With DFT-r2SCAN, we obtain for W2P [Pnma] a formation energy from the elements of -0.23 eV per atom. Calculations on MnZn₅Sn₅SiSb₃As₉ [P1] with r2SCAN+rVV10 yield a mean atomic volume of 25.9 A^3/atom. Calculations on Mg₄PoSe₃ [Pmn2₁] with DFT-HSE06 yield a theoretical band gap of 2.88 eV. Calculations on LiAl7V5S16 [P1] with r2SCAN+rVV10 yield a magnetic moment per atom of 0.10 μ_B/atom. Calculations on CeZr₃C₂N₂ [P2₁/m] with DFT-r2SCAN yield a theoretical band gap of 0.00 eV. Calculations on the (26-1) surface of Ti2Cr2ZnSi7 [C2/c] with DFT-r2SCAN yield a surface energy γ of 1.47 J/m2. Calculations on ReIr₃Al₅ [Cmmm] with DFT-r2SCAN yield a mean atomic volume of 13.6 A^3/atom. With RPBE, we obtain for the (001) surface plane of Ta₇Ni₁₈Pd₃ [P2₁/m] a ΔE_C (RPBE) of 3.46 eV, a ΔE_O (RPBE) of -0.54 eV and a DFT-RPBE ΔΔE_ads(C − O) of 4.00 eV.